Calculated properties

| formula | space group | method | result |
|---|---|---|---|
| BiSbTe2Br2 | Pm | r2SCAN+D3(BJ) | volume 35 Å³ per atom |
| AgCu2Al | P-6m2 | optB88-vdW | theoretical band gap 0.0 eV |